Calculated properties

CoPt(NH3)4(C2O4)2·4H2O (space group I222, no. 23)
functional: HSE06
calculated least direct gap: 4.51 eV
calculated band gap with spin-orbit coupling: 4.20 eV

BaBr8Li2Th (space group P2/m, no. 10)
functional: HSE06
calculated least direct gap: 4.66 eV
calculated band gap with spin-orbit coupling: 4.58 eV
calculated least direct gap with spin-orbit coupling: 4.58 eV